compound & symmetry & case & method & remark & result \\
\hline
Ir$_5$W$_4$Zn & P4/mmm & - & DFT-r2SCAN & - & unit-cell parameter a 2.780 Å; unit cell dimension c 18.94 Å \\
AlCuMg$_{14}$ & P-6m2 & neutral aluminum antisite on the magnesium site ($\mathrm{Al_{Mg}}$) (next to 12 Mg), 48-atom supercell, referenced to the pure elements & r²SCAN+D3(BJ) & - & formation energy -0.07 eV \\
Co$_4$Ni$_3$Pd & C2/m & neutral nickel antisite on the cobalt site ($\mathrm{Ni_{Co}}$) (next to 9 Co and 3 Ni), cell size N$_{atoms}$ = 32 & DFT-PBEsol & - & electronic density of states near the Fermi level (within about 0.4 eV) 1.167 states/eV per atom; spin polarisation of the electronic states near the Fermi level -63.16 %; total spin magnetic moment of the cell 34.74 μ_B; maximum local spin moment 1.758 μ_B \\
Ni3GaTe2 & P63/mmc & sheet, 1 layer & SevenNet-0 (machine-learned potential) & doubtful: it includes the strain energy of another functional's geometry & formation energy from the elements -0.31 eV/atom \\
Ca$_2$Ga$_6$Zn(110) & C2/m & t$_{film}$ = 5.0 Å & HISS & - & computed electronic band gap 0.00 eV \\
CGe$_3$Si$_2$ & I-4m2 & neutral missing germanium atom ($\mathrm{v_{Ge}}$) (next to 4 Si), cell size N$_{atoms}$ = 54 & GFN1-xTB (tight binding) & - & electronic density of states near the Fermi level (within about 0.4 eV) 0.182 states/eV per atom \\
TiRh3 & Pm-3m & Mo substituting for Ti, 1 in 8 & SevenNet-l3i5 (machine-learned potential) & - & ΔE$_{sub}$ 1.56 eV \\
Pt$_2$Te(0001) & P6$_3$/mmc & t$_{film}$ = 8.7 Å & HISS & doubtful: it includes the strain energy of another functional's geometry & γ$_{surf}$ 1.96 J/m^2 \\
Ba2ThAg2Se5 & C2/m & (010) surface, 6.5 Å film & DFT-r2SCAN & - & γ$_{surf}$ 0.75 J/m^2 \\
Ta2Ru3Al & P4/mmm & (110) surface, 8.8 Å film & BEEF-vdW & - & work function Φ 4.77 eV \\
In$_2$Ni$_3$(10-11) & P6$_3$/mmc & t$_{film}$ = 8.5 Å & DFT-r2SCAN & - & electronic density of states near the Fermi level (within about 0.2 eV) 0.581 states/eV per atom \\
Zr2InN & - & (11-20) film, about 10 Å thick (on the ordered crystal's own axes) & DFT-r2SCAN & - & electronic density of states near the Fermi level (within about 0.2 eV) 0.427 states/eV per atom \\
ScHfP2 & I41/amd & (110) surface, 5.5 Å film & r²SCAN+SOC & - & γ$_{surf}$ 1.77 J/m^2 \\
Ag$_2$Ge$_3$HgYb$_3$ & Amm2 & - & MACE-MPA-0 (machine-learned potential) & - & volume per atom 22.0 Å3/atom \\
HfN$_2$Ti & Pmmn & - & WC & - & electronic density of states near the Fermi level (within about 0.2 eV) 0.348 states/eV per atom \\
CoIr$_2$Zn(11-20) & R3m & t$_{film}$ = 4.0 Å & DFT-HSE06 & - & electronic density of states near the Fermi level (within about 0.2 eV) 0.282 states/eV per atom; spin polarisation of the electronic states near the Fermi level -27.75 %; maximum local spin moment 2.341 μ_B \\
Au$_{14}$GeMn & Amm2 & neutral missing gold atom ($\mathrm{v_{Au}}$) (site 7 of 7), 32-atom supercell, referenced to the pure elements & MACE-MPA-0 (machine-learned potential) & - & formation energy 0.38 eV \\
MoPt2-type Pt$_2$W & - & cadmium substituting for tungsten ($\mathrm{Cd_{W}}$), 1 out of 9 & DFT-PBEsol & - & electronic density of states near the Fermi level (within about 0.4 eV) 0.540 states/eV per atom \\
GaRu$_4$Y$_4$ & C2/m & - & DFT-r2SCAN & - & mean Ru–neighbor distance (2 nearest neighbors) 2.444 Å \\
Ir$_2$NbW & Pmmm & neutral missing niobium atom ($\mathrm{v_{Nb}}$), cell size N$_{atoms}$ = 32 & DFT-PBEsol & - & electronic density of states near the Fermi level (within about 0.4 eV) 0.777 states/eV per atom \\
Pb$_3$SeSn$_3$Te$_5$ & P2/m & indium substituting for lead ($\mathrm{In_{Pb}}$) (next to 6 Te), 1 out of 6 & DFT-r2SCAN & - & ΔE$_{sub}$ 0.40 eV \\
AsBa$_2$GaSn(010) & P2$_1$/m & t$_{film}$ = 4.6 Å & r²SCAN+SOC & doubtful: it includes the strain energy of another functional's geometry & γ$_{surf}$ 0.57 J/m^2 \\
Sc2Pt4AlSi & Amm2 & Zn substituting for Pt (next to 2 Al, 4 Pt, 4 Sc and 1 Si), 1 in 24 & DFT-PBEsol & - & ΔE$_{sub}$ 1.26 eV \\
Br$_6$Hg$_2$KNa(11-20) & R-3 & t$_{film}$ = 7.1 Å & PET-MAD-S 1.6 (machine-learned potential) & doubtful: the cells may differ in a second way, such as a distortion that only some of them made, so their differences needn't come from the stated change & γ$_{surf}$ 0.09 J/m^2 \\